* zinc-blende gallium arsenide (No. 216), pair made of a Ga vacancy and N substituting for As, charge -1, C3v symmetry, atom: the defect's N, with 3 Ga as neighbours: r2SCAN (remark: the ground state's spin is unsure; the cell may be too small) on-site force constant (stiffest axis, with all other atoms held) 17.8 eV/Å², on-site force constant (middle axis, with all other atoms held) 17.8 eV/Å², on-site force constant (softest axis, with all other atoms held) 3.56 eV/Å²
* beta-Ga2O3 (C2/m), Be on Ga's site next to F on O's site, charge +1, at a 4-fold site of Ga and a 3-fold site of O, C1 symmetry, atom: the defect's Be, with 3 O and 1 F as neighbours: r2SCAN (remark: a nearby empty level may soften the modes too much) on-site force constant (stiffest axis, with all other atoms held) 17.6 eV/Å², on-site force constant (middle axis, with all other atoms held) 11.1 eV/Å², on-site force constant (softest axis, with all other atoms held) 5.64 eV/Å²
* MgO (Fm-3m), N on O's site next to N on O's site, charge +2, D2h symmetry, atom: the other of the defect's two N, with 1 N and 4 Mg as neighbours: r2SCAN on-site force constant (stiffest axis, with all other atoms held) 45.4 eV/Å², on-site force constant (middle axis, with all other atoms held) 19.0 eV/Å², on-site force constant (softest axis, with all other atoms held) 7.66 eV/Å²
* o-hafnium oxide (No. 29), pair made of a H interstitial and Sc substituting for Hf, charge 0, C1 symmetry, atom: the defect's H, with 1 O, 1 Sc and 1 Hf as neighbours: r2SCAN on-site force constant (stiffest axis, with all other atoms held) 45.9 eV/Å², on-site force constant (middle axis, with all other atoms held) 2.76 eV/Å², on-site force constant (softest axis, with all other atoms held) 2.09 eV/Å², harmonic zero-point energy with H less that with D 91 meV
* 4H-SiC (P63mc), B on Si's site next to Cl on C's site, 4H polytype, charge -1, C1 symmetry, atom: the defect's B, with 3 C as neighbours: r2SCAN on-site force constant (stiffest axis, with all other atoms held) 22.2 eV/Å², on-site force constant (middle axis, with all other atoms held) 21.6 eV/Å², on-site force constant (softest axis, with all other atoms held) 11.3 eV/Å²
* cubic indium oxide, pair made of N substituting for O and Ge substituting for In, charge +3, C1 symmetry, atom: the defect's N, with 1 O and 1 Ge as neighbours: r2SCAN on-site force constant (stiffest axis, with all other atoms held) 33.9 eV/Å², on-site force constant (middle axis, with all other atoms held) 19.9 eV/Å², on-site force constant (softest axis, with all other atoms held) 3.01 eV/Å²